Simulation summary

- cerussite (PbCO₃) [#62]: r2SCAN first moment of the normalized lead partial phonon density of states 68 1/cm, first moment of the normalized carbon partial phonon density of states 980 1/cm, first moment of the normalized oxygen partial phonon density of states 461 1/cm